Computed values

Q: What does MS1 give for RuRhNi₃Al₅ (P4mm)?
A: The density of electronic states g(E) within roughly 0.2 eV on either side of the Fermi level is 0.426 states/eV per atom.

Task: estimate the r²SCAN result for Au4S3 (I41/amd).
Answer: ΔE_f -0.03 eV per atom

Q: What does PBEsol give for CuAl₅ (P3̄m1)?
A: The density of electronic states g(E) within roughly 0.2 eV on either side of the Fermi level is 0.412 states/eV per atom.

Task: estimate the LDA result for Cu₃Ag₃Sn₂Sb₂ (Pm).
Answer: average volume per atom 18.5 Å³/atom